DFT results

At the r2SCAN+rVV10 level, AgCuF<sub>5</sub> (space group Cmcm) shows a nearest neighbours (Cu–F) of 1.88 Å and a nearest neighbours (Ag–F) of 2.03 Å.

At the r²SCAN level, Ni<sub>4</sub>Cu<sub>2</sub>Al (space group P2<sub>1</sub>/m) shows a calculated band gap of 0.0 eV.

According to r2SCAN+rVV10, ferrielectric CuInP<sub>2</sub>S<sub>6</sub> has a hole density of states mass of 3.5 m_e, an effective density of valence states at 300 K of 1.6e+20 per cm³ and a distance to the next valence band of 0.00 eV.

According to r²SCAN, AuRhS<sub>2</sub> (space group R-3m) has an electrons per atom (filled shells, Au 5d) of 9.5, a band centre from the valence band top (filled shells, Au 5d) of -3.13 eV, an electrons per atom (filled shells, Rh 4d) of 7.8, a band centre from the valence band top (filled shells, Rh 4d) of -2.59 eV, an electrons per atom (filled shells, S 3p) of 4.4 and a band centre from the valence band top (filled shells, S 3p) of -3.92 eV.